Simulation summary

crystal & symmetry & system & theory & remark & m_e* [m0] \\
\hline
ordered PbS0.5Te0.5 & Pmm2 & +1.5% biaxial strain in the (100) plane & GGA-PBEsol & doubtful: the gap is so narrow that the bands may be inverted & 0.19 \\